[DFT-PBEsol] AlP (aluminum phosphide) in P6_3/mmc, hexagonal: volume = 19 Å3/atom
[RPBE] ordered Mg0.25Cd0.25Zn0.5O in P3m1, trigonal, 10% unlike-species pairs, P3m1 ordering: calculated band gap E_g = 0.5 eV
[WC] ordered AlAs0.5Sb0.5 in P-4m2, tetragonal: hole effective mass (harmonic mean over directions) = 0.179 m_e
[PBE0@PBE] WMo2S6 (tungsten molybdenum sulfide) in P3m1, trigonal, uniaxial strain ε = -2% along [11-20]: calculated band gap E_g = 2.0 eV
[MACE-MPA-0 (machine-learned potential)] Pt-Pd compound Pt4Pd in C2/m, monoclinic, +1% equibiaxial strain in (001), other strain components zero: strain energy = 4.606 meV atom⁻¹, average in-plane stress (tensile positive) = 4.607 GPa
[DFT (r2SCAN)] Cu3NbS4 in P-43m, on the lattice of Cu3VS4: hole effective mass (harmonic mean over directions) = 0.731 m_e
[DFT (r2SCAN)] ordered Ba0.5Sr0.5ZrO3 in P4/mmm, tetragonal, +3% equibiaxial strain in (001), other strain components zero: calculated band gap E_g = 3.5 eV
[SevenNet-l3i5+D3(BJ) (machine-learned potential)] In2AlAs3 in P3m1: shear modulus (VRH average) = 23.75 GPa, VRH-averaged elastic modulus E = 62.86 GPa, elastic stiffness coefficient c11 = 95.10 GPa, elastic stiffness coefficient c12 = 42.68 GPa, elastic stiffness coefficient c13 = 39.22 GPa, elastic stiffness coefficient c33 = 102.1 GPa
[HSE06@PBE] Mg4H7F in Amm2, orthorhombic: calculated band gap E_g = 5.1 eV
[rSCAN] ScSbS3, 2D sheet (remark: doubtful): electron affinity (EA) = 5.2 eV
[DFT-PBE] ordered SnCd0.5Zn0.5O2 in Cm, monoclinic: crystallographic density D_x = 5.337 g/cc, average nearest-neighbour interatomic distance = 2.059 Å, length of lattice vector a = 15.46 Å, lattice parameter b = 3.362 Å, c lattice constant = 5.847 Å, angle between the a and c axes of the conventional cell = 101.1 deg
[DFT-PBEsol] Pb3Hf2SnO9 (lead hafnium tin oxide) in P4/mmm, tetragonal, pressure: 3 GPa: volume = 14 Å3/atom
[DFT-PBEsol] SnSi2 (tin silicide) in Cm, monoclinic, uniaxial strain ε = +1.2% along [100]: largest Si–ligand distance in the first coordination shell = 2.595 Å, strain averaged over the two transverse directions = -0.301 %
[DFT-PBE] MoTi3CN in Imm2, orthorhombic, ε = +3% along [010], all other strain components zero: N(E) within ~0.2 eV of E_F = 0.478 states/eV per atom, strain energy = 12.14 meV atom⁻¹, σ (uniaxial, tension positive) = 9.614 GPa
[MACE-MPA-0 (machine-learned potential)] Ti3PtPd2Ge3 (titanium platinum palladium germanide) in Amm2, orthorhombic: bulk modulus B_0 = 155 GPa
[hybrid DFT (HSE06)] FePb2TaO6 (iron lead tantalum oxide) in Fm-3m, cubic, +2% isotropic strain within the (111) plane: calculated band gap E_g = 2.9 eV
[PW91] Fe4Co in R-3m (remark: doubtful): calculated band gap E_g = 0.0 eV
[DFT (r2SCAN)] LiHgMnF6 (lithium mercury manganese fluoride) in C2/c, monoclinic: highest spin moment of any atom = 3.740 μB
[SevenNet-0 (machine-learned potential)] TaMo3C4 (tantalum molybdenum carbide) in Pm-3m, cubic, in the TaTi3C4 lattice: shear modulus (VRH average) = 55.04 GPa, VRH-averaged elastic modulus E = 156.6 GPa, elastic stiffness coefficient c11 = 494.8 GPa, elastic stiffness coefficient c12 = 257.8 GPa, elastic stiffness coefficient c44 = 31.05 GPa, ν (Hill average) = 0.422
[PET-OMAD-S+D3(BJ) (machine-learned potential)] NaLiS (sodium lithium sulfide) in P6_3/mmc, hexagonal: volume = 16 Å3/atom
[DFT-PBEsol] Rb2WO4 (rubidium tungstate) in C2/m, monoclinic: shortest center-to-vertex distance in the O coordination polyhedron = 1.781 Å, largest O–ligand distance in the first coordination shell = 1.785 Å
[DFT-PBEsol] ordered In0.5Ga1.5O3 in R-3, rhombohedral, 50% unlike-species pairs, R-3 ordering: energy difference ΔE with respect to the R3 ordered configuration = 8.911 meV atom⁻¹
[DFT-PBEsol] CdZnS2 in P3m1, on the lattice of CdZnSe2: hole effective mass (harmonic mean over directions) = 0.322 m_e
[DFT-PBE] SrMn3Ni6P5 (strontium manganese nickel phosphide) in P6_3/mmc, hexagonal: highest spin moment of any atom = 0.000 μB
[TPSS] SnPb2Ge3 in I-4m2, +4.5% uniaxial strain along [100]: volume = 33 Å3/atom
[DFT-PBE] W (tungsten) in Im-3m, cubic: bulk modulus B_0 = 306 GPa; vs measured: bulk modulus = 311 GPa (bcc)
[DFT (r2SCAN)] Pd-Au-Cu-Sn compound PdAu4Cu3Sn4 in C2/m, monoclinic, uniaxial strain ε = -1.2% along [001]: volume = 18 Å3/atom
[HSE06@PBE] ordered Ca0.5Sr0.5SnO3 in P4/mmm, tetragonal, pressure: 12 GPa: calculated band gap E_g = 4.3 eV
[DFT-PBEsol] Nb-Cu compound NbCu in R-3m, rhombohedral: volume = 15 Å3/atom
[DFT-PBE] LaNiCu12 in Fm-3c: heat of formation = -0.1 eV per atom
[DFT-PBE] CoNiSi4 (cobalt nickel silicide) in R-3m, rhombohedral, uniaxial strain ε = -0.75% along [11-20]: volume = 13 Å3/atom
[SevenNet-l3i5 (machine-learned potential)] Co3Ni2Ag in P-3m1: elastic stiffness coefficient c44 = 42.68 GPa, ν (Hill average) = 0.337, polycrystalline longitudinal elastic wave velocity v_l = 5.397 km s⁻¹, speed of sound (shear waves, polycrystal) = 2.677 km s⁻¹, Debye temperature from elastic constants = 390.6 K